Simulation summary

According to DFT (PBEsol), ZrTaNi2Ge4 (space group P4mm) (+2.4% shear strain between [001] and [100]) has a density of states N(E) averaged over approximately EF ± 0.2 eV of 0.752 states/eV per atom, an elastic strain energy of 2.986 meV atom⁻¹ and a shearing stress of 2.633 GPa.
At the DFT (PBEsol) level, Ta3W3Ru2 (space group Immm) shows a density of states N(E) averaged over approximately EF ± 0.2 eV of 1.002 states/eV per atom, a shear modulus (VRH average) of 90.88 GPa, a VRH-averaged elastic modulus E of 245.6 GPa, a Hill-averaged Poisson ratio of 0.351, a longitudinal wave speed cL in a polycrystal of 4.824 km s⁻¹ and a vt (polycrystal) of 2.311 km s⁻¹.